compound; space group; functional; result
monoclinic BiSb2Sc8; C2/m; r2SCAN; "nearest neighbours (Sc–Sb) 2.99 Å; nearest neighbours (Sc–Sc) 3.04 Å; nearest neighbours (Sc–Bi) 3.18 Å"
orthorhombic GaSb3SnZn; Imm2; r²SCAN+rVV10; "nearest neighbours (Zn–Sb) 2.62 Å; nearest neighbours (Ga–Sb) 2.64 Å; nearest neighbours (Sn–Sb) 2.81 Å"
tetragonal Ag2AuY3; P4/mmm; r2SCAN; "nearest neighbours (Y–Au) 3.10 Å; nearest neighbours (Y–Ag) 3.13 Å"
Cs4SnCl6; R-3c; r²SCAN+rVV10; "nearest neighbours (Sn–Cl) 2.85 Å; nearest neighbours (Cs–Cl) 3.40 Å"
orthorhombic In2Mg3Sn3; Immm; r2SCAN; "nearest neighbours (In–In) 3.10 Å; nearest neighbours (Mg–Sn) 3.10 Å"
LaRu4Ge6; I-42m; r2SCAN; "nearest neighbours (Ru–Ge) 2.39 Å; nearest neighbours (La–Ru) 3.16 Å"
tetragonal CoCu4Sc5; P4/mmm; r2SCAN; "nearest neighbours (Sc–Co) 2.74 Å; nearest neighbours (Sc–Cu) 2.79 Å"
monoclinic BaCa8Sr3; Cm; r2SCAN; "nearest neighbours (Ca–Ca) 3.89 Å; nearest neighbours (Sr–Ca) 3.96 Å; nearest neighbours (Ba–Ca) 4.02 Å"
monoclinic Ba2CaO18P4V2; Pc; r2SCAN; "nearest neighbours (P–O) 1.48 Å; nearest neighbours (V–O) 1.57 Å; nearest neighbours (Ca–O) 2.36 Å; nearest neighbours (Ba–O) 2.59 Å"
InAs2Se6; C2/c; r²SCAN+rVV10; "nearest neighbours (Se–Se) 2.27 Å; nearest neighbours (As–Se) 2.37 Å; nearest neighbours (In–Se) 2.60 Å"
tetragonal RuSi3Y; I4mm; r2SCAN; "nearest neighbours (Ru–Si) 2.31 Å; nearest neighbours (Y–Si) 3.02 Å"
tetragonal Bi2Cl7Se2; P4/n; r²SCAN+rVV10; "nearest neighbours (Se–Se) 2.31 Å; nearest neighbours (Bi–Cl) 2.59 Å"
monoclinic CuLa2O6Pt; P2_1/c; r2SCAN; "nearest neighbours (Cu–O) 1.95 Å; nearest neighbours (Pt–O) 2.03 Å; nearest neighbours (La–O) 2.42 Å"
tetragonal Br6PbSnSr; P4_2nm; r²SCAN+rVV10; "nearest neighbours (Sn–Br) 2.96 Å; nearest neighbours (Pb–Br) 3.01 Å; nearest neighbours (Sr–Br) 3.01 Å"
rhombohedral CaO6Sc2Ti; R3; r2SCAN; "nearest neighbours (Ti–O) 1.93 Å; nearest neighbours (Sc–O) 2.02 Å; nearest neighbours (Ca–O) 2.24 Å"
tetragonal La2Ni2Sn; P4/mbm; r2SCAN; "nearest neighbours (Ni–Ni) 2.50 Å; nearest neighbours (La–Ni) 2.93 Å; nearest neighbours (Ni–Sn) 3.03 Å"
triclinic Nd6S17Si4; P-1; r2SCAN; "nearest neighbours (Si–S) 2.09 Å; nearest neighbours (Nd–S) 2.77 Å"
tetragonal EuRh2Si2; I4/mmm; r2SCAN; "nearest neighbours (Rh–Si) 2.39 Å; nearest neighbours (Eu–Si) 3.18 Å"
tetragonal AcNaPb2S4; I4/mmm; r²SCAN+rVV10; "nearest neighbours (Ac–S) 2.98 Å; nearest neighbours (Na–S) 2.98 Å; nearest neighbours (Pb–S) 2.98 Å"
RbKTcCl6; P-31c; r²SCAN+rVV10; "nearest neighbours (Tc–Cl) 2.36 Å; nearest neighbours (K–Cl) 3.12 Å; nearest neighbours (Rb–Cl) 3.23 Å"
monoclinic AcN4NpSr2; P2/m; r2SCAN; "nearest neighbours (Np–N) 2.11 Å; nearest neighbours (Ac–N) 2.60 Å; nearest neighbours (Sr–N) 2.66 Å"
tetragonal Cl4Li2Pt; P4/mmm; r2SCAN; "nearest neighbours (Pt–Cl) 2.30 Å; nearest neighbours (Li–Cl) 2.91 Å"
orthorhombic ordered Mg0.5Zn0.5S; Pmn2_1; r2SCAN; "nearest neighbours (Zn–S) 2.34 Å; nearest neighbours (Mg–S) 2.43 Å"
orthorhombic LaO2ScSe; Cmcm; r2SCAN; "nearest neighbours (Sc–O) 2.05 Å; nearest neighbours (La–O) 2.41 Å; nearest neighbours (La–Se) 3.18 Å"
orthorhombic AgCa2Ge3; Fmmm; r2SCAN; "nearest neighbours (Ge–Ge) 2.42 Å; nearest neighbours (Ag–Ge) 2.49 Å; nearest neighbours (Ca–Ge) 3.23 Å; nearest neighbours (Ca–Ag) 3.28 Å"
MnFeRh6; P4/mmm; r2SCAN; "nearest neighbours (Fe–Rh) 2.66 Å; nearest neighbours (Rh–Rh) 2.66 Å; nearest neighbours (Mn–Rh) 2.68 Å"
triclinic Br8PuRbSn2; P-1; r²SCAN+U; "nearest neighbours (Sn–Br) 2.67 Å; nearest neighbours (Pu–Br) 2.88 Å; nearest neighbours (Rb–Br) 3.36 Å"
orthorhombic LaMg3Y; Imma; r2SCAN; "nearest neighbours (Mg–Mg) 3.09 Å; nearest neighbours (La–La) 3.17 Å; nearest neighbours (Y–Mg) 3.23 Å"
triclinic BaF8Na2W; P-1; r²SCAN+U; "nearest neighbours (W–F) 1.94 Å; nearest neighbours (Na–F) 2.26 Å; nearest neighbours (Ba–F) 2.57 Å"
tetragonal IrNSiSr; P4/nmm; r2SCAN; "nearest neighbours (Si–N) 1.68 Å; nearest neighbours (Ir–Si) 2.37 Å; nearest neighbours (Sr–N) 2.54 Å"
rhombohedral Cs4Pm3S8Y; R-3m; r²SCAN+rVV10; "nearest neighbours (Y–S) 2.79 Å; nearest neighbours (Pm–S) 2.83 Å; nearest neighbours (Cs–S) 3.47 Å"
Li2V3O6; P1; r²SCAN+U; "nearest neighbours (V–O) 1.89 Å; nearest neighbours (Li–O) 1.99 Å"